DFT results

When Zn diffusing along the Cu(111)/TiN(111) CSL interface (N termination) (domain-matched at 4:3 surface unit cells, 30° twist, TiN carrying strains of -2.4% and -2.4%) is calculated with DFT-r2SCAN (remark: this method missed its lab check; an idealized interface), the Em of the substitutional Zn–Cu vacancy pair along [-101] is 0.53 eV and the Em of the substitutional Zn–Cu vacancy pair along [1-21] is 0.53 eV.